First-principles data

[GGA-PBEsol] wurtzite GaP (P63mc): hole mass (harmonic mean over directions) = 0.257 m_e; vs observed: GaP (phase not stated): hole mass 0.6 m_e (4 K)
[r2SCAN meta-GGA] WMoO6 (Amm2), -1.5% uniaxial strain along [010]: mean electron mass = 0.44 m_e
[CHGNet 0.3.0 (machine-learned potential)] CaO6Ru2Sr (No. 123): lowest optical phonon at the zone centre (negative if imaginary) = -214.2 cm⁻¹
[GFN1-xTB (tight binding)] ordered Sn0.125Si0.875C (No. 6), -0.75% biaxial strain in the (001) plane: hole mass (harmonic mean over directions) = 1.153 m_e, energy relative to the unstrained cell = 1.928 meV/atom, mean in-plane stress, positive in tension = -3.635 GPa
[PBE0@PBE] PbSn2O3 (P4/nmm), +1.5% uniaxial strain along [001], other dimensions held: calculated band gap = 1.58 eV
[PET-OMat-S (machine-learned potential)] ordered Sn0.1Si0.4Ge0.5 (No. 82), -1.6% uniaxial strain along [001]: energy relative to the unstrained cell = 1.662 meV/atom, uniaxial stress, positive in tension = -1.392 GPa
[PET-OMAD-S (machine-learned potential)] Sb4Si3 (No. 176), -1.5% uniaxial strain along [1-100]: volume = 31.1 Å³/atom
[GGA-PBEsol] B5InN6 (No. 156): density of states within about 0.4 eV of the Fermi level = 0.126 states/eV per atom
[GGA-PBE] Cd4Mn2Se3Te3 (No. 6): lattice constant a = 7.744 Å, lattice constant b = 4.484 Å, lattice constant c = 10.88 Å, density = 5.182 g/cm³, mean distance to the nearest neighbour = 2.678 Å, β of the conventional cell = 90.17 °
[DFT-LDA] Cd3Ga2O8Sn (No. 8), on the lattice of Sc2Cd3SnO8: calculated band gap = 0.00 eV
[r2SCAN meta-GGA] Bi5LiO18V4 (No. 8): net moment = 0.00 μB/atom
[GGA-PBEsol] Ba2NbO6V (No. 123), +1.5% uniaxial strain along [001]: net moment = 0.16 μB/atom